r2SCAN meta-GGA predicts that As on the Se site (site 4 of 5) in Pt3HfSe5Te3 (P3m1) (1 in 15) (remark: doubtful: it includes the strain energy of another functional's geometry) has a substitution energy of 0.2 eV.

r2SCAN meta-GGA predicts that Ag2MgGeTe4 (100) (I-42m) (6.3 Å film) has an ionization energy of 5.6 eV.

r²SCAN+rVV10 gives CuRu2Sc3 (110) (P4/mmm) (9.1 Å film) a work function of 4.1 eV.

DFT (PBEsol) predicts that the neutral Sc self-interstitial in Pd5ScS (P4/mmm) (28-atom cell) has a density of states within about 0.4 eV of the Fermi level of 0.381 states/eV per atom.

HSE06 hybrid DFT gives La2AgZn3Ga4 (P-4m2) a density of states within about 0.4 eV of the Fermi level of 0.291 states/eV per atom.

HSE06 hybrid DFT gives the neutral Mo vacancy in Co4MoNb (R-3m) (36-atom cell, from the pure elements) (remark: doubtful: it includes the strain energy of another functional's geometry) a formation energy of 3.3 eV.

DFT (PBEsol) gives Ge2Si7C (Cm) a density of states within about 0.4 eV of the Fermi level of 0.072 states/eV per atom.

HSE06 hybrid DFT gives NiZnYGe2 (I-4m2) (remark: doubtful: it includes the strain energy of another functional's geometry) a formation energy of -0.6 eV/atom.